Calculated properties

compound, case, theory, remark, result
"a 3-atom Ir cluster on Si(100)-(2×1), with one Cl on each dimer atom", "lowest form found, including any reaction with the surface", rev-vdW-DF2, "the same calculation in r2SCAN+rVV10 missed its lab check; may include a change of the surface itself; an atom lies within the surface; the lowest form lies wholly beneath the top layer; it reacts with the surface, and a lower structure may well be missing", formation energy per metal atom (reference: bulk metal) 0.79 eV
Al_2 adsorbed on pristine rutile TiO2(110), "most stable configuration found, no reaction with the surface", PBEsol, the same calculation in r2SCAN+rVV10 missed its lab check; an atom lies within the surface; the lowest form lies wholly beneath the top layer; depends on the slab's thickness, formation energy per metal atom (reference: bulk metal) -1.23 eV; Eb = (E_slab + n E_atom − E_cluster/slab)/n 5.04 eV